Within mBJ, Cs2NaFeClF5 (space group No. 107) is found to have a net magnetic moment μ of 0.50 μB/atom.